Q: What does PET-OMAD-S (machine-learned potential) give for the (110) surface of TiZrC2 (titanium zirconium carbide) in P4/mmm, no. 123 (11.4 Å thin film)?
A: The E_surf is 1.69 J m-2.

Task: estimate the MACE-MPA-0 (machine-learned potential) result for Hf5CN4 in I4/m, no. 87.
Answer: elastic modulus C44 147.9 GPa, Poisson's ratio (Hill) 0.265, v_L (polycrystal) 6.130 km s⁻¹, isotropic aggregate V_S 3.468 km s⁻¹ and θ_D from elastic constants 505.0 K